First-principles data

amorphous mixed oxide of indium, gallium and zinc in the atomic proportions 1:3:2, Zn atom (bonded to 4 O; 3.07 Å from the defect) at an O vacancy holding two H (charge +2; as one H on metal and a hydroxyl; the missing O was bonded to 1 In, 1 Ga and 2 Zn; nearest metals Ga at 1.7 Å, Zn at 2.1 Å, Zn at 2.3 Å, In at 2.8 Å and Ga at 3.5 Å) by HSE06 on r²SCAN geometries (remark: such values missed their lab check; a learned potential made the glass) → ⁶⁷Zn NQCC (C_Q) 33.3 MHz
the aqueous cleavage of the In-O bond of In(OH)F(H2O)-OIn(OH)2(H2O) (a cluster model of In2O3) by HCl, 3 further explicit waters, etchant at 1 mol/L, its parts already together, a path on which the metal first binds the new group by ωB97M-V/SMD//B3LYP-D4 (remark: this method missed its lab check; the metal has fewer neighbors than in many solids, so may react far more easily than its film; the metal may hold too few waters; ωB97M-V's barriers on metals are below measured ones; forms with a further bridge, which can be much lower, were left out) → gas-phase electronic energy component of the Gibbs free energy of activation at 25 °C 89.2 kJ/mol, implicit solvation contribution to the free energy barrier at 25 °C -45.2 kJ/mol, ΔZPVE term in ΔG‡ (25 °C) -0.1 kJ/mol, ΔH_therm contribution to ΔG‡(25 °C) -1.9 kJ/mol, entropic contribution (−TΔS‡) to the Gibbs free energy of activation at 25 °C 2.9 kJ/mol
free pair of neutral nitrogen and hafnium atoms, lowest-energy state found, μ > 0 for Hf(δ+) polarity by scalar-relativistic r²SCAN → dipole moment μ at an interatomic distance of 1.1 Å -0.99 D, dipole moment μ at an interatomic distance of 1.2 Å 0.21 D, dipole moment μ at an interatomic distance of 1.3 Å 1.50 D, dipole moment μ at an interatomic distance of 1.4 Å 2.70 D, dipole moment μ at an interatomic distance of 1.5 Å 3.72 D
sulfur atom adsorbed on the (110) surface of copper, 1.8 S atoms per nm², energetically preferred site by r²SCAN+rVV10 on rescaled rev-vdW-DF2 geometries (remark: the same calculation in rev-vdW-DF2 missed its lab check on pure metals) → ΔE_ads for H2S(g) + * → S* + H2(g) (negative if exothermic) -1.90 eV